DFT results

r2SCAN+D3(BJ)-ATM gives triclinic SiGe₃S₄Se₄ (No. 1) (remark: doubtful: it includes the strain energy of another functional's geometry) a GeSSe–SiSSe mixing energy (Cc endmembers as reference) of -1.731 meV per atom.